Calculated properties

Formula  Symmetry  Case  Method  Remark  Result
diamond cubic Si  Fd-3m  interstitial Mn, charge +2, spin 5/2, about Td symmetry, nucleus: Si with 4 Si at 2.35 to 2.36 Å, 4.54 Å from the atom with the most spin, mean of 12 alike  DD-PBE0 on HSE06 geometries  the isotropic part lacks core polarization  isotropic ²⁹Si hyperfine coupling a -1.26 MHz; axial ²⁹Si hyperfine coupling b (A∥ = a + 2b) -0.25 MHz
amorphous Al2O3 with 7.2 F per nm²  -  reaction Al(HCOO)2* + F* → Al vacancy + AlF(HCOO)2(g) at a top Al atom (originally bonded to 2 O and 2 F), 1.11 nm² cell  HSE06-D3(BJ)//r2SCAN+rVV10  not checked against measurements; a state may be metastable; one patch of a glass that a learned potential made; the surface is metastable, as it has a lower form  desorption energy of the etch product 3.19 eV
TiN(111), with a full layer of O in the places of the next N, and H on one O in three  -  Hf atom (in C6H18HfN3; bonded to 3 N, and to O of the surface) of the adsorbed product of the step O-H* + Hf(NMe2)4 → O-Hf(NMe2)3* + HNMe2, coverage 1.08 per nm²  RPBE ΔSCF on r2SCAN+rVV10 geometries  its lab check passed, but had no case like this; an idealized termination; its calibration, in a metal, may not carry over; the product may have lower forms; the hole is probably overscreened in this small cell; less sure for a transition metal in a compound  core-level Hf 4f7/2 binding energy (from the Fermi level, calibrated to one measured line) 15.91 eV
(100) germanium with a 2×1 dimer reconstruction and every dimer atom singly H-terminated  -  etch step (*Ge)2(*GeH)GeF + HCl(g) → (*Ge)(*GeH)GeClF + *GeH (HCl breaking the Ge-Ge back bond), lateral cell size: 1.28 nm²  HSE06-D3(BJ)//r2SCAN+rVV10  r2SCAN+rVV10 missed its lab check on barriers  activation barrier (from the adsorbed state) 1.63 eV; transition-state energy (relative to the separated reactants) 1.20 eV; reverse barrier 1.27 eV; overall barrier (largest rise from any state to a later one) 1.63 eV
Cu₂O(100) model of the Cu native oxide, with 5.6 bridging OH sites per nm²  -  reaction O-H* + Ru(acac)2(CO)2 → O-Ru(acac)(CO)2* + Hacac (Ru(acac)2(CO)2 = bis(acetylacetonato)dicarbonylruthenium), 10 Pa gas pressure, 1.43 nm² cell  transition-state theory on optB88-vdW//r2SCAN+rVV10  r2SCAN+rVV10 missed its lab check on sticking probabilities; a higher saddle may lie on the way; an unconfirmed saddle; from a constrained structure, not a true saddle  Arrhenius activation energy of the reaction from the adsorbed state (250 °C) 1.15 eV; log10 of the rate constant of the reaction from the adsorbed state in s⁻¹ (250 °C) 0.5; log10 of the reverse rate constant in s⁻¹ (250 °C) 3.8; log10 of the reaction probability per collision (250 °C) -8.6
a-InZnO (In:Zn = 1:2)  -  O atom (bonded to 3 In and 1 Zn at 2.04 to 2.21 Å), melt-quench model no. 1, without defects  r2SCAN with semicore states  such values missed their lab check; a learned potential made the glass  quadrupole coupling C_Q of ¹⁷O 2.28 MHz
alpha-quartz SiO₂  -  V_{O}-As_{Si} complex, lowest-energy configuration for each charge state  HSEsol  not checked against measurements  transition level above valence band (0/-1) 5.35 eV; pressure coefficient of the transition level's height above the valence band (0/-1) 47 meV/GPa; pressure coefficient of the transition level's depth below the conduction band (0/-1) 57 meV/GPa
tetragonal Hf₀.₅Zr₀.₅O₂:La,P (P42/nmc, 6.25% La and 6.25% P relative to all cations)  -  σ = 0, single SQS configuration, Hf₁₄Zr₁₄La₂P₂O₆₄  r2SCAN+rVV10  not checked against measurements; the tetragonal cell is distorted, and is tetragonal only on average; the cell is held, and may deform if free  mean optical permittivity 4.74